formula & symmetry & case & theory & result & experiment \\
\hline
CoSiB$_2$O$_6$ & R$\bar{3}$, rhombohedral & at 600 kelvin & r²SCAN+U & κ$_L$ 9.8 W/mK; lattice thermal conductivity κ$_l$ in the absence of isotopic disorder 9.9 W/mK; phonon thermal conductivity κ$_{ph}$ in grains of size 100 nm 7.6 W/mK; thermal diffusivity of the lattice 2.4 mm²/s; ρc_v 4.13 MJ/(m³ K); mode-heat-capacity-weighted average anharmonic linewidth as a percentage of frequency 1.8 & - \\
RhLaSr$_3$O$_6$ & R$\bar{3}$c, rhombohedral & at 600 kelvin & DFT-r2SCAN & κ$_L$ 2.0 W/mK; lattice thermal conductivity κ$_l$ in the absence of isotopic disorder 2.0 W/mK; phonon thermal conductivity κ$_{ph}$ in grains of size 100 nm 1.8 W/mK; thermal diffusivity of the lattice 0.75 mm²/s; ρc_v 2.67 MJ/(m³ K); mode-heat-capacity-weighted average anharmonic linewidth as a percentage of frequency 4.9 & - \\
orthorhombic YbF$_3$ & - & at 600 kelvin & DFT-r2SCAN & κ$_L$ along a 2.7 W/mK; κ$_{lat}$ (b axis) 2.5 W/mK; κ$_L$,c 1.7 W/mK & - \\
GaAl2As3 & Cc & at 600 K & DFT-r2SCAN & κ$_L$ along a 18 W/mK; κ$_{lat}$ (b axis) 17 W/mK; κ$_L$,c 18 W/mK & - \\
In2TeS2 & I41md & at 300 K & r²SCAN+rVV10 & κ$_L$ 1.8 W/mK; lattice thermal conductivity κ$_l$ in the absence of isotopic disorder 1.8 W/mK; phonon thermal conductivity κ$_{ph}$ in grains of size 100 nm 1.1 W/mK; thermal diffusivity of the lattice 1.4 mm²/s; ρc_v 1.24 MJ/(m³ K); mode-heat-capacity-weighted average anharmonic linewidth as a percentage of frequency 1.9 & - \\
AgGaSe2 & P-4m2 & at 300 K & r²SCAN+rVV10 & κ$_L$ along a 1.4 W/mK; κ$_{lat}$ (b axis) 1.4 W/mK; κ$_L$,c 0.72 W/mK & AgGaSe2 (I-42d): thermal conductivity 1.1 W/(m K) (single crystal, in the basal plane), thermal conductivity 1 W/(m K) (single crystal, along c) \\
BaPr2PdO5 & P4/mbm & at 600 K & DFT-r2SCAN & κ$_L$ 1.6 W/mK; lattice thermal conductivity κ$_l$ in the absence of isotopic disorder 1.6 W/mK; phonon thermal conductivity κ$_{ph}$ in grains of size 100 nm 1.5 W/mK; thermal diffusivity of the lattice 0.61 mm²/s; ρc_v 2.57 MJ/(m³ K); mode-heat-capacity-weighted average anharmonic linewidth as a percentage of frequency 6.7 & - \\
HfLa$_2$Se$_5$ & Pnma, orthorhombic & at 600 kelvin & DFT-r2SCAN & κ$_L$ 0.78 W/mK; lattice thermal conductivity κ$_l$ in the absence of isotopic disorder 0.79 W/mK; phonon thermal conductivity κ$_{ph}$ in grains of size 100 nm 0.72 W/mK; thermal diffusivity of the lattice 0.48 mm²/s; ρc_v 1.64 MJ/(m³ K); mode-heat-capacity-weighted average anharmonic linewidth as a percentage of frequency 3.9 & - \\